Simulation summary

Ba2PuHfO6 (R-3) by r2SCAN+U -> volume 15.8 Å³/atom
Ge2Ir2Mg (#129) by r2SCAN meta-GGA -> volume 17.0 Å³/atom
RbNa2CeF6 (R3) by r2SCAN+U -> volume 16.6 Å³/atom
AgAlBaMg (#160) by r2SCAN meta-GGA -> volume 29.6 Å³/atom